First-principles data

r2SCAN gives Ta4Fe7Si6 (Im-3m) a states at the Fermi level per eV per atom of its element (Ta 5d) of 0.26, a states at the Fermi level per eV per atom of its element (Fe 3d) of 0.42 and a states at the Fermi level per eV per atom of its element (Si 3p) of 0.071.

r2SCAN gives MnVP$_2$ (Pmc2$_1$, orthorhombic) a states at the Fermi level per eV per atom of its element (V 3d) of 0.75, a states at the Fermi level per eV per atom of its element (Mn 3d) of 0.75 and a states at the Fermi level per eV per atom of its element (P 3p) of 0.15.

r²SCAN+rVV10 predicts that ScY$_2$Sb$_2$ (P4/mbm, tetragonal) has a states at the Fermi level per eV per atom of its element (Y 4d) of 0.66, a states at the Fermi level per eV per atom of its element (Sc 3d) of 1.08, a states at the Fermi level per eV per atom of its element (Sb 5s) of 0.005 and a states at the Fermi level per eV per atom of its element (Sb 5p) of 0.042.

r²SCAN+rVV10 gives Bi$_3$Rh$_2$Ca$_3$ (Cmcm, orthorhombic) a states at the Fermi level per eV per atom of its element (Ca 3d) of 0.28, a states at the Fermi level per eV per atom of its element (Rh 4d) of 0.67, a states at the Fermi level per eV per atom of its element (Bi 6s) of 0.026 and a states at the Fermi level per eV per atom of its element (Bi 6p) of 0.39.

r2SCAN gives Ni$_4$CaGe (Cmmm, orthorhombic) a states at the Fermi level per eV per atom of its element (Ca 3d) of 0.16, a states at the Fermi level per eV per atom of its element (Ni 3d) of 0.61, a states at the Fermi level per eV per atom of its element (Ge 4s) of 0.026 and a states at the Fermi level per eV per atom of its element (Ge 4p) of 0.35.

r2SCAN predicts that Y4Fe3In16 (P4/mmm) has a states at the Fermi level per eV per atom of its element (Y 4d) of 0.43, a states at the Fermi level per eV per atom of its element (Fe 3d) of 0.98, a states at the Fermi level per eV per atom of its element (In 5s) of 0.063 and a states at the Fermi level per eV per atom of its element (In 5p) of 0.20.

r²SCAN+U gives Ca2LaMn4AmO12 (Pm) a states at the Fermi level per eV per atom of its element (O 2p) of 0.10.

r2SCAN gives Cu$_5$MgSc$_6$ (Cmmm, orthorhombic) a states at the Fermi level per eV per atom of its element (Sc 3d) of 0.84 and a states at the Fermi level per eV per atom of its element (Cu 3d) of 0.096.